Calculated properties

Calculations on a (010) slab of monoclinic Si2CGe (#8) (thickness t = 8.3 Å) with DFT (PBEsol) yield an E_surf of 1.14 J/m2.
With r²SCAN+SOC, we obtain for the (110) surface of NbWMo (C2/m) (7.8 Å film) (remark: doubtful: it includes the strain energy of another functional's geometry) an E_surf of 3.33 J/m2.
With PET-OMat-S (machine-learned potential), we obtain for the (110) surface of Hf3Cu (P4/mmm) (4.4 Å film) an E_surf of 1.56 J/m2.
Calculations on Pd5Ag2Bi (C2/m) with DFT (PBEsol) yield a D(E) averaged from about 0.4 eV below to about 0.4 eV above E_F of 0.442 states/eV per atom.
With DFT (r2SCAN), we obtain for yttrium at a substitutional site (YAu) in Au (sublattice concentration 1/27) (remark: doubtful) a substitutional energy of -2.45 eV.
With DFT-LDA, we obtain for a (100) slab of tetragonal MgMnSi (#129) (thickness t = 9.5 Å) a D(E) averaged from about 0.2 eV below to about 0.2 eV above E_F of 0.768 states/eV per atom, a spin polarization near the Fermi level of -10.17 % and a maximum atom-resolved spin moment of 2.262 μB.
Calculations on Y5Ge3C (P63/mcm) with hybrid DFT (HSE06) yield a D(E) averaged from about 0.4 eV below to about 0.4 eV above E_F of 0.411 states/eV per atom.
With DFT (PBEsol), we obtain for the neutral oxygen vacancy (VO) (6-fold site) in cubic Cd6SnO8 (#225) (30-atom supercell, elemental reference states) an E_f of 2.92 eV.